| Formula | Symmetry | Functional | Spin-splitting energy ΔE (VB) [meV] | Spin-splitting parameter α of the valence band [eV Å] | Spin splitting Δ_CB [meV] | Conduction-band spin-splitting coefficient α [eV Å] |
|---|---|---|---|---|---|---|
| Ca2GeBr6 | P-31m | r2SCAN + SOC | 0.00 | 0.00 | 0.00 | 0.00 |